Q: What does MACE-MPA-0+D3(BJ) (machine-learned potential) give for O1 Se4 Zn5 in I-4m2 (remark: without LO-TO splitting)?
A: The highest phonon wavenumber at q = 0 (without LO–TO splitting) is 362 cm^-1.